formula & case & functional & remark & E$_{t}$ − E$_{v}$ (+1/0), SnO [eV] & E$_{CBM}$(SnO) − ε(+1/0) [eV] & (+1/0) charge transition level above the VBM of amorphous Al$_{2}$O$_{3}$ [eV] & trap level (+1/0) below E$_{C}$ of a-Al$_{2}$O$_{3}$ [eV] \\
\hline
interstitial H near the interface of amorphous Al2O3 on SnO(001) & 0.0 Å into the SnO from interface 1, bonded to 1 O at charge +1, bonded to 1 Sn at charge -1 & HSE06+D3(BJ) & one site in one model; one charge is only metastable; includes a wider rearrangement of the stack; the H stays a proton, with its electrons on the stack's own atoms; this method missed its lab check & 0.72 & -0.48 & 3.71 & 1.73 \\